DFT results

Zr4C2SO (space group R-3m) was studied in r2SCAN meta-GGA, where its formation energy equals -1.76 eV atom⁻¹.

CrFeIr2 (space group Pmmm) was studied in TM (remark: doubtful: it includes the strain energy of another functional's geometry), where its formation energy equals -0.11 eV atom⁻¹.

Within DFT (PBEsol), Cu3PO4 (space group P-43m) is found to have a lowest optical phonon frequency at Γ (imaginary shown as negative) of -122.5 cm⁻¹, a R at 589 nm of 15.28 %, a RI at 589 nm of 2.145, an imaginary part of the refractive index at 589 nm of 0.487, a RI at 193 nm of 1.781 and an imaginary part of the refractive index at 193 nm of 0.736.

Ti4Mo (space group R-3m) was studied in HSE06 hybrid DFT, where its calculated band gap equals 0.00 eV.